Within PET-OMat-S (machine-learned potential), Hf3CoNi2P3 (space group Amm2, #38) is found to have a formation energy from the elements of -1.01 eV per atom.
Within DFT (PBE), LaScInN3 (space group Imm2) is found to have a formation energy from the elements of -0.90 eV per atom.